Simulation summary

* monoclinic HfO2 (P21/c), N on O's site, threefold O site, charge +4, 1 unpaired electron, N relaxed off the site, like an interstitial beside a vacancy, no free-carrier scattering, 1e20 defects/cm³, averaged over directions: PBEsol (partly with r²SCAN force constants) + T-matrix and Boltzmann transport (remark: the same calculation in r2SCAN missed its lab check on dopants that give free carriers; the defect's scattering is probably a little low; leaves out scattering by the defect's spin or reorientation; the host's anharmonic force constants fit less well than usual) LTC at 300 K with a 20 nm boundary MFP 4.19 W/m·K, LTC at 300 K with a 100 nm boundary MFP 6.11 W/m·K, LTC at 300 K with a 1000 nm boundary MFP 8.39 W/m·K
* α-quartz SiO2 (P3221), Mg on Si's site next to interstitial Li, charge +1, spin 1, about C2 symmetry, nucleus: Mg with 4 O at 1.87 to 1.96 Å and 1 Li at 2.58 Å, part of the defect, 1.96 Å from the atom with the most spin: r²SCAN on HSE06 geometries (remark: the ground state is unsure; the isotropic part lacks core polarization) ²⁵Mg isotropic hyperfine coupling constant 3.51 MHz, anisotropic ²⁵Mg hyperfine coupling constant b (A∥ = a + 2b) -0.11 MHz